Computed values

Q: What does PBEsol+DMFT give for vanadium platinum telluride (VPt<sub>3</sub>Te<sub>8</sub>) (P-3m1)?
A: The largest lasting moment of a d shell in the paramagnet is 2.492 μB and the largest instantaneous moment of a d shell is 2.830 μB.

Task: estimate the PET-OMat-S (machine-learned potential) result for WPt<sub>5</sub> intermetallic (Cmmm).
Answer: volume 15.6 Å³ per atom

Task: estimate the SevenNet-l3i5 (machine-learned potential) result for the (001) face of indium tantalum oxide (InTaO<sub>4</sub>) (C2/m) (t<sub>film</sub> = 13.2 Å).
Answer: surface energy 0.97 J/m²

Q: What does PET-OMat-S (machine-learned potential) give for Y2RhAl8 (P4/mmm)?
A: The formation energy is -0.55 eV per atom.

Task: estimate the r²SCAN result for ScRhCuAl intermetallic (F-43m).
Answer: lattice constant a 6.196 Å, density 6.657 g/cm³, mean distance to the nearest neighbour 2.683 Å and shortest distance between two atoms 2.683 Å

Task: estimate the r²SCAN+D3(BJ)+SOC result for the (010) face of Cd<sub>2</sub>P<sub>3</sub>I (C2/c) (t<sub>film</sub> = 13.9 Å) (remark: doubtful: it includes the strain energy of another functional's geometry).
Answer: surface energy 0.96 J/m²

Q: What does r²SCAN give for the neutral V<sub>Ti</sub> defect (site 2 of 6) in titanium oxide (Ti<sub>4</sub>O) (Pmmm) (30-atom host supercell)?
A: The largest shift of a host atom is 0.131 Å.

Task: estimate the r²SCAN+SOC result for rhodium silver telluride (RhAgTe<sub>4</sub>) (P2/m).
Answer: density of states within about 0.2 eV of the Fermi level 0.340 states/eV per atom

Task: estimate the GGA-PBEsol result for the neutral V<sub>Ir</sub> defect in Hf<sub>5</sub>IrNi<sub>2</sub> intermetallic (Fmmm) (32-atom host supercell).
Answer: density of states within about 0.4 eV of the Fermi level 1.042 states/eV per atom

Q: What does HSE give for the neutral Ti<sub>Sc</sub> defect in lithium scandium titanium oxide (LiScTi<sub>2</sub>O<sub>6</sub>) (Pmc2<sub>1</sub>) (40-atom host supercell)?
A: The calculated widest gap near the Fermi level is 2.711 eV, the calculated gap between filled and empty levels is 2.155 eV, the net spin moment of the cell is 1 μB and the largest spin moment on one atom is 0.788 μB.

Task: estimate the r²SCAN+D3(BJ) result for the Ge<sub>As</sub> defect in AlIn<sub>3</sub>AsSb<sub>3</sub> (Amm2) (sublattice concentration 1/4).
Answer: calculated widest gap near the Fermi level 0.218 eV and calculated gap between filled and empty levels 0.000 eV

Task: estimate the GGA-PBEsol result for the P<sub>S</sub> defect (4-fold site) in barium cerium zinc sulfide (BaCe<sub>2</sub>ZnS<sub>5</sub>) (I4/mcm) (sublattice concentration 1/20).
Answer: net spin moment of the cell 7 μB and largest spin moment on one atom 0.850 μB

Q: What does PET-OMat-S (machine-learned potential) give for the neutral V<sub>As</sub> defect (8-fold site) in Hf<sub>2</sub>GeAs<sub>3</sub> (P-4m2) (24-site supercell, all Δμ = 0 relative to the elemental phases)?
A: The formation energy is 1.51 eV.

Task: estimate the SCAN result for copper indium titanium selenide (Cu<sub>3</sub>InTiSe<sub>4</sub>) (P-43m).
Answer: hole mass (harmonic mean over directions) 5.468 m_e

Q: What does r²SCAN give for the (110) face of VPd<sub>2</sub>Cu intermetallic (P4/mmm) (t<sub>film</sub> = 5.8 Å)?
A: The mean distance to the nearest neighbour is 2.576 Å, the distance between the film's outermost nuclei is 3.939 Å and the shortest distance between two atoms is 2.529 Å.

Task: estimate the PBEsol+SOC result for the Ga<sub>In</sub> defect (12-fold site) in CeIrIn<sub>5</sub> intermetallic (P4/mmm) (sublattice concentration 1/20) (remark: doubtful).
Answer: net spin moment of the cell 2.617 μB

Q: What does r²SCAN give for the (110) face of YTi<sub>2</sub>Co<sub>3</sub> intermetallic (P4/mmm) (t<sub>film</sub> = 10.5 Å)?
A: The work function is 3.67 eV.

Q: What does HSEsol give for the (001) face of lithium gadolinium oxide (LiGdO<sub>2</sub>) (Pnma) (t<sub>film</sub> = 7.9 Å)?
A: The calculated band gap is 3.20 eV.

Task: estimate the GGA-PBEsol result for palladium tin silicide (Pd<sub>6</sub>Sn<sub>2</sub>Si) (P-62m).
Answer: formation energy -0.67 eV per atom

Task: estimate the LDA result for a neutral Cu vacancy (site 2 of 3) in PdCu5Zn6 (Cmmm) (36-atom cell).
Answer: density of states within about 0.4 eV of the Fermi level 0.287 states/eV per atom

Task: estimate the HSE result for the (110) face of magnesium lead selenide (MgPb<sub>4</sub>Se<sub>5</sub>) (C2/m) (t<sub>film</sub> = 12.0 Å).
Answer: electron affinity 3.27 eV

Task: estimate the HSE result for the (100) face of manganese copper sulfide (MnCu<sub>4</sub>S<sub>5</sub>) (I-4) (t<sub>film</sub> = 16.2 Å).
Answer: work function 6.04 eV

Q: What does LAK give for magnesium lead tin selenide (MgPb<sub>2</sub>Sn<sub>2</sub>Se<sub>5</sub>) (Imm2)?
A: The electron effective mass is 0.22 electron masses.

Q: What does r²SCAN+SOC give for Pt<sub>4</sub>In intermetallic (I4/m)?
A: The density of states within about 0.2 eV of the Fermi level is 0.779 states/eV per atom.